According to DFT (r2SCAN), rhombohedral ordered Ba0.5Sr0.5S0.5Te0.5 [R3m] has an electron effective mass m* of 0.41 m_e.